Calculated properties

amorphous Al3O3N, reaction Al-N + NH3 → Al-NH2 + H-N of one molecule with one Al-N bond, at one 1.88 Å bond picked for a low transition state and for a low product, with the attacked Al bonded to 4 O and 1 N, and the leaving N to 4 Al at angles of 89°, 109° and 110° to the bond; r2SCAN on r2SCAN+rVV10 geometries (remark: not checked against measurements; a learned potential made the glass; other bonds change too; the search is unsure in glasses with a metal); energy of the molecule beside the bond before it reacts (relative to the free gas and the empty glass): 0.70 eV
Ir(111) (clean surface), C atom (in C9H15Pt; bonded to H, 2 C and Pt; one of 2 alike) of the adsorbed product of the step Pt(MeCp)Me3 → C9H15Pt* + H* (Pt(MeCp)Me3 dissociates at a C-H bond of the ring's methyl), coverage 0.98 per nm²; PBEsol ΔSCF on r2SCAN+rVV10 geometries (remark: not checked against measurements; the product may have lower forms); core-level C 1s binding-energy shift (relative to C bonded to H, 2 C and Pt in gaseous Pt(MeCp)Me3, C-C 1.43 Å, C-Pt 2.33 Å, after adding the adsorbate-free surface's work function): 0.28 eV
the gas-phase dissociative ionization e⁻ + Ta(NtBu)(NMe2) → Ta(NtBu) + NMe2⁺ (rearranged) + 2 e⁻; ωB97M-V//ωB97X-D3(BJ) (remark: not checked against measurements); thermochemical threshold energy at 0 K: 9.42 eV
a-InGaO (In:Ga = 1:5), O atom (bonded to 2 Ga; 2.83 Å from the defect) at an O vacancy holding one H (charge -1; as H on metal; the missing O was bonded to 1 In and 2 Ga; nearest metals Ga at 1.8 Å, In at 2.1 Å, Ga at 2.1 Å, Ga at 3.4 Å and Ga at 3.6 Å); LAK on r2SCAN geometries (remark: such values missed their lab check; a learned potential made the glass; metals trap two of the electrons, and in HSE06 such forms are almost never as stable as charge +1); quadrupole coupling C_Q of ¹⁷O: -4.58 MHz
tetragonal (P42/nmc) ZrO2 with La on 9.38% of the cation sites and V on 9.38% of the cation sites, stress-free, one quasi-random Zr26La3V3O64 cell; HSE06 (remark: not checked against measurements; the tetragonal cell is distorted, and is tetragonal only on average); shortest edge of the pseudocubic cell: 5.138 Å; middle edge of the pseudocubic cell: 5.163 Å; longest edge of the pseudocubic cell: 5.242 Å
NH2NH on MeCp-covered Ru(0001) (MeCp coverage 1.9 nm⁻²), 1.59 nm² cell; r2SCAN+rVV10//rev-vdW-DF2 (remark: the same calculation in rev-vdW-DF2 missed its lab check on clean surfaces); formation energy (against NH3(g) and H2(g)): 0.45 eV
gas-phase ligand exchange Ta((CH3)3CN)(N(CH3)2)3 + Al(CH3)2Cl → Ta((CH3)3CN)(N(CH3)2)2Cl + Al(N(CH3)2)(CH3)2; PBE0-D3(BJ)//ωB97X-D3(BJ) (remark: not checked against measurements); reaction enthalpy at 298 K: -18.8 kJ/mol
Ru(CH3CH(CH2)CH3)Cl3 adsorbed on Al/Ru-terminated RuAl(110); rev-vdW-DF2; net Bader charge on the adsorbate: -1.42 e; work function change on adsorption (one adsorbate per 1.01 nm²): -0.11 eV; highest harmonic wavenumber of the adsorbate: 3014 cm-1